Simulation summary

Within HSE06, a substitutional Sn impurity at the Ti site (site 1 of 2) in Hf1 N4 Ti2 V1 in P4mm, No. 99 (1 in 8) is found to have a spin polarization ratio near the Fermi energy of -1.31 %, a total spin magnetic moment of the cell of 7.628 μ_B and a maximum spin magnetic moment on a single atom of 1.831 μ_B.

Within r2SCAN+D3(BJ), Ce2 O2 S1 in P-3m1, No. 164 (remark: doubtful: the average over energy may be far from the value at the Fermi level itself, and can even change the other way) is found to have a spin polarization ratio near the Fermi energy of 98.78 %.

A substitutional Fe impurity at the Nb site in 2H-NbSe2 in P63/mmc, No. 194 (1 in 8) was studied in HSE06 (remark: doubtful), where its spin polarization ratio near the Fermi energy equals -30.99 %.

Within vdW-DF, Fe substituting for Rh in RhCu2 in P-3m1 (1 in 9) (remark: doubtful) is found to have a spin polarization ratio near the Fermi energy of -6.39 % and a total spin magnetic moment of the cell of 3.119 μ_B.

Within HSE06, the (110) surface of TiCo2Al3 in P4/mmm (4.0 Å film) (remark: doubtful) is found to have a spin polarization ratio near the Fermi energy of -7.15 %.

Within HSE06, the (110) surface plane of Al1 Mn1 Rh2 in Fm-3m, No. 225 (6.3 Å film) (remark: doubtful) is found to have a spin polarization ratio near the Fermi energy of -19.97 %.

Within PBEsol, a (111) surface slab of In2 La6 N1 (about 12 Å thick (on the ordered crystal's own axes), with Fe for the outermost In) is found to have a spin polarization ratio near the Fermi energy of -19.82 % and a maximum spin magnetic moment on a single atom of 2.823 μ_B.

Within r2SCAN+rVV10, S4 Te4 V1 W3 in P3m1, No. 156 is found to have a spin polarization ratio near the Fermi energy of -27.15 % and a maximum spin magnetic moment on a single atom of 1.011 μ_B.

The (110) surface plane of C2 Cr1 Ta1 in P4/mmm, No. 123 (4.3 Å film) was studied in HISS (remark: doubtful), where its spin polarization ratio near the Fermi energy equals 50.67 % and its maximum spin magnetic moment on a single atom equals 2.577 μ_B.

Within LDA, the (110) surface plane of Ga1 Mn2 Zn1 in Fm-3m, No. 225 (8.3 Å film) (remark: doubtful) is found to have a spin polarization ratio near the Fermi energy of -36.51 %.

Within HSE06, a neutral vacant Mg site (4-fold site) in Mg1 O4 V2 in R3m, No. 160 (28-atom cell) is found to have a spin polarization ratio near the Fermi energy of 100 %, a total spin magnetic moment of the cell of 14 μ_B and a maximum spin magnetic moment on a single atom of 1.627 μ_B.

A substitutional N impurity at the O site in fluorite PuO2 (1 in 16) was studied in r2SCAN (remark: doubtful), where its spin polarization ratio near the Fermi energy equals 100 %.

A substitutional Ag impurity at the Ni site (site 3 of 3) in Ni5 Pt6 Si1 in C2/m, No. 12 (1 in 15) was studied in r2SCAN, where its spin polarization ratio near the Fermi energy equals -54.78 % and its maximum spin magnetic moment on a single atom equals 1.054 μ_B.

Substitutional Co in fcc Cu (3.7% Co) was studied in r2SCAN, where its spin polarization ratio near the Fermi energy equals -6.44 %, its total spin magnetic moment of the cell equals 1.912 μ_B and its maximum spin magnetic moment on a single atom equals 1.861 μ_B.

A substitutional Na impurity at the In site in hexagonal Ni3In (1 in 6) was studied in r2SCAN (remark: doubtful: the average over energy may be far from the value at the Fermi level itself, and can even change the other way), where its spin polarization ratio near the Fermi energy equals -49.63 %.

KLaFe2O6 in P4/mmm was studied in r2SCAN (remark: doubtful), where its spin polarization ratio near the Fermi energy equals 11.31 %.